formula & symmetry & case & functional & result \\
\hline
Co2Pd5Pt2Sn & Cmmm & double counting: fixed, bands: r2scan, kelvin: 600 & r2SCAN+DMFT at 600 K with a fixed double counting, paramagnetic & paramagnet's gap by DMFT 0.0 eV; paramagnet's largest lasting local moment along one axis by DMFT 1.59 μB; largest instantaneous local moment along one axis by DMFT 1.89 μB \\
FeMnMo & P4$_{1}$22, tetragonal & (103) surface plane & r2SCAN & surface energy 2.5 J/m2 \\